Computed values

[LAK on r2SCAN geometries] low-density amorphous structure of InGaZnO4 at 5.53 grams per cubic centimetre, O atom (bonded to 1 In, 1 Ga and 2 Zn; 3.44 Å from the defect) at interstitial H (charge -1; as a hydroxyl; nearest metals Zn at 2.6 Å, In at 2.8 Å, Ga at 2.9 Å, Ga at 2.9 Å and In at 3.1 Å) (remark: such values missed their lab check; a learned potential made the glass; it may ionize in a larger cell; metals trap two of the electrons, and in HSE06 such forms are almost never as stable as charge +1): C_Q (e²qQ/h) of ¹⁷O = -3.47 MHz